ordered Zr0.6Ti0.4N in C2/m, (100)-plane biaxial strain: -4.5% / GGA-PBE / DOS within ~0.2 eV of EF: 0.367 states/eV per atom / energy difference ΔE with respect to the unstrained lattice: 88.27 meV/atom / mean in-plane normal stress in the tension-positive convention: -30.50 GPa